DFT results

compound; symmetry; system; functional; remark; result
rhombohedral CrLi3O3H3; R3; on the lattice of Li3MoO3H3; DFT (PBEsol); -; computed band gap 1.62 eV
orthorhombic intermetallic SrLi2Pd; Cmcm; -; MACE-MPA-0 (machine-learned potential); -; volume 24.2 Å³ per atom
Pb2Mg4SSe5; P3m1; -; r2SCAN meta-GGA; -; hole mass (harmonic mean over directions) 1.446 m_e
cubic intermetallic MgPd2Ag; Fm-3m; -; HSE06 hybrid DFT; -; formation energy -0.57 eV per atom
tetragonal intermetallic BaRhRuSn2; P4/nmm; -; PBEsol+DMFT; -; "largest lasting moment of a d shell in the paramagnet 0.119 μB; largest instantaneous moment of a d shell 1.431 μB; mass enhancement of the quasiparticles 1.135"
AlLiF6; Fm-3m; -; HSE06 hybrid DFT; doubtful: a missing or small moment may come from starting with too little spin, or none; computed band gap 0.00 eV
MgSn2Sb2; Cmc21; -; PET-MAD-S 1.6 (machine-learned potential); -; volume 28.9 Å³ per atom
rhombohedral FeTi4C2N3; R3m; -; r2SCAN meta-GGA; -; volume 9.4 Å³ per atom
monoclinic NbOBrI2; C2/m; +1% biaxial strain in the (010) plane; rev-vdW-DF2; -; electron effective mass 2.20 electron masses
tetragonal intermetallic Y2HgAl; P4/mmm; on the lattice of Y2ZnAl; DFT (PBEsol); -; elastic Debye temperature 266.6 K
trigonal Mg4ZnHgAs4 (magnesium zinc mercury arsenide); P3m1; -4.5% uniaxial strain along [0001], other dimensions held; HSEsol; -; "computed smallest direct gap 0.847 eV; median energy of the optical transitions 3.844 eV"
monoclinic C20H14S2; P21/c; -; TASK; -; computed smallest direct gap 1.588 eV
tetragonal intermetallic YPdAl5; P4/mmm; +1% uniaxial strain along [100]; v2-sregTM; -; computed band gap 0.00 eV
rhombohedral intermetallic Hf3Zr3PtNi; R3; -; HSE12s+SOC; -; density of states within about 0.2 eV of the Fermi level 0.886 states/eV per atom
monoclinic Ga2In3SbAs4; Cm; -; PET-OMAD-S (machine-learned potential); -; volume 27.0 Å³ per atom
SbAs3S4Te2; Cm; -; HSE06 hybrid DFT; -; volume 33.1 Å³ per atom